Calculated properties

Within RPBE on rescaled PBEsol geometries, the [010] step on the (100) surface of Al [#225] (vicinal model: unreconstructed (701), single-height steps, terrace width = 14.1 Å) (remark: the same calculation in r2SCAN+rVV10 missed its lab check; not converged with the slab's thickness or the k-mesh) is found to have a step formation energy per period of 205 meV and a step formation energy per length of 50.6 meV/Å.
low-density a-InGaZnO4 containing one V_O, ρ = 5.53 g cm⁻³ (site average) was studied in DD-PBE0 (remark: a learned potential made the glass; may be too deep; leaves out levels buried in the valence band, so may be too shallow; some of its traps are shallow in r2SCAN, and may ionise in a larger cell), where its filled Kohn-Sham defect level relative to the conduction band minimum (charge 0) equals -2.33 eV.
Pd3Be [#63] (r²SCAN geometry, a < c < b setting) was studied in HSE06, where its mean Fermi velocity equals 9.19 ×10⁵ m/s.
single Na atom on freestanding monolayer 1H-WS2 with one W and three adjacent S atoms removed from the upper face (transition state for permeation through the layer) was studied in r2SCAN+rVV10, where its deformation energy of the sheet equals 1.45 eV.
Within HSE06-D3(BJ)//r2SCAN+rVV10, the etch step (*O)3Hf(OH) + HF(g) + H2O(g) → (*O)3HfF + H2O(g) + H2O(g) (HF replacing OH, with H2O as the proton's relay; Hf in place of the reacting Si atom) on α-cristobalite SiO2(101) with 4.9 single silanols per nm² (1.63 nm² cell) (remark: not checked against measurements; a lower adsorbed state, with the proton already passed, may exist) is found to have a co-adsorption energy of both molecules before reaction (negative if bound) of -1.59 eV.
Within optB86b-vdW, a parallel bilayer of MoSe2 sliding from AbA BcB to AbA CaC stacking (under a vertical pressure of 4 GPa, sites lettered from the bottom, anions in capitals) (remark: not checked against measurements; sensitive to the choice of valence shells) is found to have an energy of a shear domain wall (Frenkel-Kontorova model) of 1.438 eV/nm, an energy of a tensile domain wall (Frenkel-Kontorova model) of 2.298 eV/nm and a width of a tensile domain wall (Frenkel-Kontorova model) of 3.79 nm.
Within HSE06, the hydrogen–hydrogen complex (H_i–H_i) in baddeleyite-type HfO2 (M_tot = 0 μ_B at q = 0, M_tot = 1 μ_B at q = -1) (remark: one charge is never the lowest (negative U); such energies were too low in their lab check) is found to have a vertical photoionization energy (electron release from charge -1) of 1.70 eV.
the Rh_4 cluster on the clean wurtzite ZnO(10-10) surface (lowest-energy geometry found, no chemical reaction with the support) was studied in PBEsol (remark: the same calculation in r2SCAN+rVV10 missed its lab check; its magnetic state differs between methods), where its binding energy per atom against isolated adatoms (positive if bound) equals 1.56 eV, its energy to detach one atom as an isolated adatom equals 2.19 eV, its energy per atom relative to the bulk metal equals 2.36 eV and its binding energy per atom against free atoms (positive if bound) equals 4.31 eV.